DFT results

DFT (PBE) run on monoclinic ZrTiSiGe (space group Pm), 1 + 1 superlattice finished: average nearest-neighbor distance around Si (CN = 9) = 2.695 Å, average nearest-neighbor distance around Ge (CN = 9) = 2.703 Å